Compound  Symmetry  Theory  Remark  Formation energy [eV/atom]
CrCs4S4  I-42m, no. 121  hybrid DFT (HSE06)  -  -1.08
Zr3Pt2AuAl3  P-62m  DFT (r2SCAN)  -  -0.97
BiSb4Sn5  I4/mmm, no. 139  DFT (PBEsol)  -  -0.01
CaF6He2Zr  Fm-3m, no. 225  PET-MAD-S 1.6+D3(BJ) (machine-learned potential)  -  -3.24
Al5Ga2P4Sb3  R3m, no. 160  SOGGA  -  -0.20
AuLa2Sb4  P-4m2, no. 115  revTPSS  -  -0.86
F6NbZn  R-3, no. 148  DFT (LDA)  doubtful: it includes the strain energy of another functional's geometry  -2.86
Al3Co2PdZr3  P-62m, no. 189  DFT (PBEsol)  -  -0.66
Ag2SrZn  R-3m, no. 166  r²SCAN+SOC  -  -0.22
MgZn3STe3  Pm  DFT (r2SCAN)  doubtful: it includes the strain energy of another functional's geometry  -0.75
B2PSb  R3m, no. 160  PET-OMat-S (machine-learned potential)  -  0.14
SnSbSe3  R-3  PET-OMAD-S+D3(BJ) (machine-learned potential)  -  -0.22